Within HSE06 (relaxed in HSE06), H_i in amorphous InGaZnO<sub>4</sub> generated with a cooling rate of 3 K/ps (remark: a learned potential made the glass; not checked against measurements; the RPA puts such levels lower in energy) is found to have a sample-to-sample standard deviation of the transition level ε(+1/-1) between the lowest-energy sites of the respective charge states, with only the hydride counted at q = -1 of 0.11 eV.
Within r2SCAN meta-GGA, an O vacancy in amorphous Ga-Zn oxide (Ga:Zn = 5:1) (remark: a learned potential made the glass; not checked against measurements; the RPA puts such levels lower in energy) is found to have a standard deviation over samples of the +2/0 transition level, between each charge's most stable site of 0.15 eV.
H interstitial in 4:2:3 (In:Ga:Zn) amorphous In-Ga-Zn oxide was studied in HSE06 (relaxed in HSE06) (remark: a learned potential made the glass; not checked against measurements; the RPA puts such levels lower in energy; some of its traps are shallow in r2SCAN, and may ionise in a larger cell), where its standard deviation over samples of the +1/-1 transition level, between each charge's most stable site equals 0.24 eV.
Within HSE06 hybrid DFT, H interstitial in 5:1:3 (In:Ga:Zn) amorphous In-Ga-Zn oxide (remark: a learned potential made the glass; not checked against measurements; the RPA puts such levels lower in energy; some of its traps are shallow in r2SCAN, and may ionise in a larger cell) is found to have a standard deviation over samples of the +1/-1 transition level, between each charge's most stable site of 0.09 eV.
Within r2SCAN meta-GGA, H at an interstitial site in amorphous Ga-Zn oxide (Ga:Zn = 2:1 at. ratio) (remark: a learned potential made the glass; not checked against measurements; the RPA puts such levels lower in energy) is found to have a sample-to-sample standard deviation of the transition level ε(+1/-1) between the lowest-energy sites of the respective charge states, with only the hydride counted at q = -1 of 0.21 eV and a standard deviation over samples of the +1/-1 transition level, between each charge's most stable site of 0.17 eV.